First-principles data

- ordered Hf0.5Zr0.5O2 (P-1, #2), Cu_Zr, chemically ordered alloy: HSE06 distance from the Cu atom to its nearest neighbour, O (charge +3) 1.77 Å, displacement of the Cu atom from the lattice site (charge +3) 0.92 Å, distance from the Cu atom to its nearest neighbour, O (charge +2) 1.78 Å, displacement of the Cu atom from the lattice site (charge +2) 0.72 Å, distance from the Cu atom to its nearest neighbour, O (charge +1) 1.90 Å, displacement of the Cu atom from the lattice site (charge +1) 0.62 Å